PET-OMat-S (machine-learned potential) run on hexagonal Ta2SiB (space group P63/mmc) finished: modulus of rigidity (Hill average) = 102.5 GPa, VRH Young's modulus = 263.1 GPa, elastic tensor component C11 = 288.1 GPa, elastic tensor component C12 = 118.8 GPa, elastic tensor component C13 = 179.4 GPa, elastic tensor component C33 = 307.7 GPa
PET-OMat-S (machine-learned potential) run on cubic Ag3VTe4 (space group P-43m) finished: modulus of rigidity (Hill average) = 12.81 GPa, VRH Young's modulus = 31.08 GPa, elastic tensor component C11 = 30.46 GPa, elastic tensor component C12 = 11.83 GPa, elastic tensor component C44 = 15.86 GPa, VRH Poisson's ratio = 0.213
PET-MAD-S 1.6+D3(BJ) (machine-learned potential) run on monoclinic Al4TeS3 (space group Cm) finished: modulus of rigidity (Hill average) = 20.11 GPa, VRH Young's modulus = 50.19 GPa, largest normal-mode wavenumber at the simulation cell's Brillouin-zone center = 453.6 cm⁻¹, mixing energy relative to AlTe and AlS in the P-3m1 structure = 48.50 meV/atom, VRH Poisson's ratio = 0.248
PBEsol run on trigonal BaCdO2 (space group P3121) finished: modulus of rigidity (Hill average) = 17.46 GPa, VRH Young's modulus = 48.66 GPa, elastic tensor component C11 = 105.7 GPa, elastic tensor component C12 = 74.97 GPa, elastic tensor component C13 = 57.47 GPa, elastic tensor component C33 = 96.52 GPa
PBEsol run on tetragonal YGe2NbO8 (space group I-4) finished: modulus of rigidity (Hill average) = 76.77 GPa, VRH Young's modulus = 204.8 GPa, elastic tensor component C11 = 373.8 GPa, elastic tensor component C12 = 168.6 GPa, elastic tensor component C13 = 130.1 GPa
PET-OMat-S (machine-learned potential) run on Ta2RuNi (space group P4/mmm) finished: modulus of rigidity (Hill average) = 59.38 GPa, VRH Young's modulus = 163.6 GPa, elastic tensor component C11 = 259.3 GPa, elastic tensor component C12 = 200.3 GPa, elastic tensor component C13 = 196.3 GPa, elastic tensor component C33 = 307.7 GPa
PET-OMat-S (machine-learned potential) run on GaAl3N3P (space group Amm2) finished: modulus of rigidity (Hill average) = 77.32 GPa, VRH Young's modulus = 195.6 GPa, VRH Poisson's ratio = 0.265, empirically estimated Vickers hardness = 11.68 GPa, aggregate compressional wave velocity VP = 8.229 km/s, transverse sound velocity vt of the polycrystalline aggregate = 4.656 km/s
PET-OMAD-S+D3(BJ) (machine-learned potential) run on rhombohedral Sc3In3TiSe8 (space group R-3m) finished: modulus of rigidity (Hill average) = 30.48 GPa, VRH Young's modulus = 74.20 GPa, elastic tensor component C11 = 88.45 GPa, elastic tensor component C12 = 20.93 GPa, elastic tensor component C13 = 25.18 GPa, elastic tensor component C33 = 74.96 GPa
PET-OMAD-S (machine-learned potential) run on Pb3Sn2Se2Te3 (space group R3m) finished: modulus of rigidity (Hill average) = 23.17 GPa, VRH Young's modulus = 59.08 GPa, elastic tensor component C11 = 73.00 GPa, elastic tensor component C12 = 22.19 GPa, elastic tensor component C13 = 36.03 GPa, elastic tensor component C33 = 59.23 GPa
MACE-MPA-0 (machine-learned potential) run on rhombohedral Ba2CuAl2 (space group R-3m) finished: modulus of rigidity (Hill average) = 6.72 GPa, VRH Young's modulus = 17.14 GPa, elastic tensor component C11 = 59.85 GPa, elastic tensor component C12 = 18.66 GPa, elastic tensor component C13 = -0.70 GPa, elastic tensor component C33 = 9.38 GPa
PET-OMat-S (machine-learned potential) run on triclinic Ga3AlInBi3Sb2 (space group P1) finished: modulus of rigidity (Hill average) = 20.83 GPa, VRH Young's modulus = 52.57 GPa, largest normal-mode wavenumber at the simulation cell's Brillouin-zone center = 274.2 cm⁻¹, mixing energy relative to Ga3Al2Bi3Sb2 and Ga3In2Bi3Sb2 in the C2 structure = 1.868 meV/atom, VRH Poisson's ratio = 0.262, aggregate compressional wave velocity VP = 3.261 km/s
PET-MAD-S 1.6 (machine-learned potential) run on trigonal In2Ga2PSb3 (space group P3m1) finished: modulus of rigidity (Hill average) = 24.29 GPa, VRH Young's modulus = 62.43 GPa, elastic tensor component C11 = 79.41 GPa, elastic tensor component C12 = 33.71 GPa, elastic tensor component C13 = 26.54 GPa, elastic tensor component C33 = 105.5 GPa